First-principles data

alpha-quartz SiO2 (P3221), Cu on Si's site, charge +1, spin 2, about C2 symmetry, nucleus: O with 1 Si at 1.69 Å and 1 Cu at 1.98 Å, 1.98 Å from the atom with the most spin, mean of 2 alike by HSE06 hybrid DFT (remark: a lower, rearranged state exists) => a_iso(¹⁷O) -17.1 MHz, ¹⁷O anisotropic HFCC A_aniso (A∥ = A_iso + 2A_aniso) -31.3 MHz, C_Q(¹⁷O) -13.8 MHz, η 0.47, net spin within the atom's Voronoi cell 0.913 electrons, local s-channel spin population (PAW-sphere projection) 0.015 electrons